## gas-phase proton-transfer reaction Ta(OH)3Cl2 + H2O → Ta(OH)4Cl + HCl
ωB97X-D3(BJ) results
Ta-O distance (new bond in the first product): 1.90 Å
Ta-O Mayer bond order (new bond in the first product): 1.17
Hirshfeld charge on the Ta in the first product: 0.84 e
H-Cl distance (new bond in the second product): 1.28 Å
H-Cl Mayer bond order (new bond in the second product): 0.99